- orthorhombic Fe$_{3}$Ga$_{12}$Ni [Amm2, orthorhombic]: HSE06 (remark: doubtful: it includes the strain energy of another functional's geometry) heat of formation -0.05 eV/atom
- tetragonal ordered ZrRh$_{6}$Al$_{0.5}$Ga$_{0.5}$ [I4/mmm, tetragonal]: PET-OMAD-S (machine-learned potential) heat of formation -0.54 eV/atom
- Ti4Cu9Ag3 [Pm-3m]: MACE-MPA-0 (machine-learned potential) heat of formation -0.02 eV/atom
- orthorhombic Ag$_{3}$BrI$_{2}$ [Imm2, orthorhombic]: r2SCAN+D4 heat of formation -0.47 eV/atom
- monoclinic Al$_{5}$GaP$_{6}$Si$_{6}$ [Cm, monoclinic]: r2SCAN+D4 heat of formation -0.41 eV/atom
- orthorhombic Al$_{2}$CoPd$_{6}$ [Fmmm, orthorhombic]: SOGGA (remark: doubtful: it includes the strain energy of another functional's geometry) heat of formation -0.49 eV/atom
- triclinic Ba$_{4}$Ca$_{2}$PbS$_{2}$Se$_{6}$Sr [P1, triclinic]: HSE06 heat of formation -2.03 eV/atom
- rhombohedral MgSe$_{2}$Sr [R-3m, rhombohedral]: r2SCAN+SOC heat of formation -1.86 eV/atom